Computed values

Compound	Functional	n-type Schottky barrier height [eV]	Common logarithm of the midgap density of states (DOS) [per eV and cm²]	Separation work [J m⁻²]
Al on 2-plane MgS on GaP(110)	LDA	1.95	12.95	1.47